{"formula": "LiMnI3", "sg": "R-3", "case": "(01-15) facet, slab: large", "xc": "the study of adsorption in HSE06+D4 (starting from r2SCAN's structures)", "adsorption energy of CO by HSE06+D4 [eV]": -0.47}
{"formula": "Hf2SnB", "sg": "P63/mmc", "xc": "r²SCAN", "net magnetic moment [μB per atom]": 0.00}
{"formula": "CuHgTe2", "sg": "I-42d", "case": "(103) facet", "xc": "r²SCAN", "surface energy [J/m²]": 0.28}
{"formula": "M-type GdTaO4", "sg": "C2/c", "xc": "HSE06", "computed band gap [eV]": 5.73}
{"formula": "HgCd2Te3", "sg": "Cc", "case": "Al_i", "xc": "a hydrogen-like model (on r2SCAN+rVV10's band mass)", "remark": "a hydrogen-like estimate", "defect's donor level, below the conduction-band bottom [eV]": 0.01}
{"formula": "Mg5Hf3", "sg": "P4/mmm", "xc": "r²SCAN", "formation energy [eV per atom]": 0.02}
{"formula": "Sn2Te5", "sg": "P1", "xc": "r2SCAN+rVV10", "density [g/cm³]": 6.19, "energy above competing phases [meV/atom]": 105, "cohesive energy [eV/atom]": 2.84, "states at Fermi level [per eV per atom]": 0.37}
{"formula": "Mg2GaPN4", "sg": "Pc", "xc": "vdW-DF-cx", "net magnetic moment [μB per atom]": 0.00}
{"formula": "HgCdO2", "sg": "C2/m", "xc": "r2SCAN+rVV10", "formation energy [eV per atom]": -0.90}
{"formula": "Li2CdSi", "sg": "P63/mmc", "xc": "r²SCAN", "formation energy [eV per atom]": -0.25}
{"formula": "SrPdAl6", "sg": "P4/mmm", "case": "(001) surface", "xc": "r²SCAN", "adsorption energy of whole H2 in r2SCAN [eV]": -0.06}
{"formula": "Sc2Se3", "sg": "Fddd", "case": "Sr on Sc's site", "xc": "the study of a defect (r2SCAN, against HSE06's band edges)", "defect's formation energy in mid-gap, under the growth that favours it [eV]": 1.01, "defect's formation energy in mid-gap on its cheapest site, under the growth that favours it [eV]": 1.01}